LAK on r²SCAN geometries gives an In atom (neighbours O at 2.05, 2.09, 2.13 and 2.14 Å; nearest metal Ga at 3.24 Å; 2.21 Å from the defect) at an O vacancy (charge +1; the missing O was bonded to 1 In and 2 Ga; nearest metals Ga at 1.9 Å, In at 2.2 Å, Ga at 2.6 Å, Zn at 3.2 Å and Zn at 3.3 Å) in amorphous InGaZnO4 of low density (4.75 g/cm³) (remark: not checked against measurements; a learned potential made the glass; the isotropic part lacks core polarization; this form is never the stable one in HSE06) a ¹¹⁵In Fermi contact hyperfine coupling of 894 MHz, a weakest principal hyperfine coupling to the indium-115 nucleus of 856 MHz, a principal value of A(¹¹⁵In) with the second-largest magnitude of 858 MHz and a strongest principal hyperfine coupling to the indium-115 nucleus of 967 MHz.